Crystal  Space group  Functional  Remark  ΔEf [eV atom⁻¹]
NaGaGeO4  I-4  SCAN+rVV10  -  -2.01
Y-Zn-Hg-In compound Y6Zn3HgIn2  I4mm  r2SCAN  -  -0.51
Zn2GeO4  I-42m  r2SCAN+D3(BJ)-ATM  doubtful: it includes the strain energy of another functional's geometry  -1.71
tin lead sulfide (SnPbS2)  Pm  optB88-vdW  doubtful: it includes the strain energy of another functional's geometry  -0.70